compound  space group  functional  result
Rb3Tl3HgCl8  R-3m  r2SCAN+rVV10  electron DOS effective mass 1.3 mₑ; electron effective density of states (Nc) at 300 K 3.9e+19 per cm³; energy of the next conduction band above the lowest one 1.30 eV; hole mass 3.3 mₑ; density of states effective mass of holes 5.7 mₑ; effective valence band density of states (300 K) 3.4e+20 per cm³
orthorhombic Sr2BiZnO5  Cmc2_1, no. 36  r²SCAN  6s-projected electron count per Bi site in the occupied bands 1.5; bismuth 6s band centre (filled states only, Fermi level at zero) -9.53 eV; 6p-projected electron count per Bi site in the occupied bands 1.3; bismuth 6p band centre (filled states only, Fermi level at zero) -4.99 eV; 3d-projected electron count per Zn site in the occupied bands 9.9; zinc 3d band centre (filled states only, Fermi level at zero) -5.74 eV
trigonal Hf2MnZn6  P-3m1, no. 164  r²SCAN  average Bader volume per Hf atom 16.0 Å^3; average Bader volume per Mn atom 13.8 Å^3; average Bader volume per Zn atom 15.9 Å^3
monoclinic Zn3SnF8  Cm, no. 8  r²SCAN  Vzz(Sn) -24.9 ×10²¹ V/m²; EFG asymmetry (Sn) 0.07
monoclinic LaYO2Se  P2_1/m, no. 11  r2SCAN shifted to the HSE06 gap  direct absorption edge (α = 1 μm⁻¹) 3.87 eV; theoretical excess of the optical onset over the energy gap 0.47 eV; direct absorption edge (α = 10 μm⁻¹) 4.31 eV; direct optical absorption coefficient α at λ = 589 nm 0.00 per μm; ideal solar cell efficiency for a 0.5 μm thick absorber with direct absorption only 0.2 %
orthorhombic SrMnNb2N4  Cmcm, no. 63  HSE  theoretical band-gap energy 0.00 eV
monoclinic Ag5Cu3HP4O16  C2/c, no. 15  r2SCAN+U  H–O nearest-neighbor distance 1.19 Å; P–O nearest-neighbor distance 1.51 Å; Cu–O nearest-neighbor distance 1.93 Å; Ag–O nearest-neighbor distance 2.31 Å
orthorhombic Sc2HfCu4Si4  Immm, no. 71  r²SCAN  shear modulus G 93.5 GPa; elastic modulus 230 GPa; ν 0.23; ρ_calc 6.52 g/cm^3; inverse volume compressibility 141 GPa; universal anisotropy index A^U 0.11
trigonal Fe2ScF9  P-3m1, no. 164  HSE  theoretical band-gap energy 5.71 eV
CsMnPO3F3  P21  r2SCAN+U  electron DOS effective mass 15 mₑ; electron effective density of states (Nc) at 300 K 1.5e+21 per cm³; splitting between the lowest CB and the next like-spin CB 0.03 eV; hole mass 10 mₑ; density of states effective mass of holes 8.6 mₑ; effective valence band density of states (300 K) 6.3e+20 per cm³
tetragonal NaGdO2  I4_1/amd, no. 141  r²SCAN  mean Bader charge on sodium atoms 0.85 e; mean Bader charge on gadolinium atoms 2.08 e; mean Bader charge on oxygen atoms -1.46 e
orthorhombic Bi4O4I3Cl  Amm2, no. 38  r2SCAN+rVV10  Vzz(Cl) -4.33 ×10²¹ V/m²; EFG asymmetry (Cl) 0.27; magnitude of the Cl quadrupole coupling constant 8.56 MHz; highest-frequency Cl NQR line 4.33 MHz
rhombohedral K2Ba(SO4)2  R-3m, no. 166  r²SCAN  energy above the convex hull 0.0 meV/atom; cohesive energy of the solid 4.73 eV atom⁻¹; ρ_calc 3.56 g/cm^3
Cu14ZnAs  Amm2  r²SCAN  electronic density of states at the Fermi level N(EF) 0.28 per eV per atom
orthorhombic CuAsTe2  Pnma, no. 62  r2SCAN+rVV10  pressure derivative of the band gap 55.1 meV/GPa; theoretical band-gap deformation potential dE_g/d ln V -2.12 eV; theoretical rate of change of the minimum vertical gap with the natural logarithm of volume -2.05 eV; inverse volume compressibility 38.4 GPa
Ba3Ca4Au4  Immm  r²SCAN  visible light transmittance of a 10 nm film 49 %; spectral width of the indefinite-permittivity range 0.00 eV; ⟨ε2^inter⟩ (800–2500 nm) 33
rhombohedral Au4In2Sn  R-3m, no. 166  r²SCAN  E_form -0.13 eV atom⁻¹
Ta3TeBr4Cl3  P3m1  r2SCAN+rVV10  Ta–Cl nearest-neighbor distance 2.42 Å; Ta–Br nearest-neighbor distance 2.66 Å; Ta–Te nearest-neighbor distance 2.70 Å
tetragonal HfTaC2  P4/mmm, no. 123  r²SCAN  CIELAB lightness L* 59; CIELAB a* 6; b* coordinate in CIELAB colour space -6; CIELAB chroma C* 8
Ti3InH  Pm-3m  r²SCAN  mean Bader charge on titanium atoms 0.81 e; mean Bader charge on indium atoms -1.57 e; mean Bader charge on hydrogen atoms -0.88 e
LaAuAl4Si2  R-3m  r²SCAN  plasma frequency 3.78 eV; √⟨v_F²⟩ 7.12 ×10⁵ m/s; resistivity–mean free path product (ρλ) 25.3 ×10⁻¹⁶ Ω m²; smallest intraband plasma frequency 2.09 eV; largest principal value of ωp 4.39 eV; product of bulk resistivity and mean free path (ρ0λ) along the optimal axis 18.9 ×10⁻¹⁶ Ω m²
Sc2Pd3  Cmcm  r²SCAN  bare Drude plasma energy 4.53 eV; smallest principal Drude plasma energy ħω_p 4.20 eV; lowest plasmon energy 10.30 eV; localized surface plasmon resonance quality factor −ε1/ε2 at 633 nm 0.06; αs (opaque sample) 44 %; visible light transmittance of a 10 nm film 45 %
monoclinic Ca3Ir2B  C2/c, no. 15  r²SCAN  E_form -0.51 eV atom⁻¹
CuMgRhO4  Imma  r²SCAN  Mg–O nearest-neighbor distance 1.98 Å; Cu–O nearest-neighbor distance 2.01 Å; Rh–O nearest-neighbor distance 2.03 Å
orthorhombic LaMgGa3  Cmcm, no. 63  r²SCAN  ⟨ε2^inter⟩ (800–2500 nm) 22
trigonal NaNiIrF6  P-31c, no. 163  r2SCAN+U  electron band mass 3.70 mₑ
tetragonal AgAuZn2  P4/mmm, no. 123  r²SCAN  Ag–Zn nearest-neighbor distance 2.73 Å; Au–Zn nearest-neighbor distance 2.73 Å
triclinic Mn3Cr2Sb(PO4)6  P1, no. 1  r2SCAN+U  splitting between the top valence band and the next same-spin band 0.03 eV
LaFeNi4  P-6m2  r²SCAN  shear modulus G 61.6 GPa; elastic modulus 161 GPa; ν 0.31; ρ_calc 8.27 g/cm^3; inverse volume compressibility 137 GPa; universal anisotropy index A^U 0.12
tetragonal Ba8AuBi5  I-4, no. 82  HSE  theoretical minimum direct band gap 1.17 eV; theoretical energy gap including spin-orbit interaction 0.56 eV; theoretical minimum vertical band gap in the presence of SOC 0.66 eV
cubic Rb3HSe  Pm-3m, no. 221  r2SCAN+rVV10  average volume per atom 30.7 Å³ per atom
rhombohedral CeYP2  R-3m, no. 166  r²SCAN  CIELAB lightness L* 67; CIELAB a* 3; b* coordinate in CIELAB colour space 2; CIELAB chroma C* 3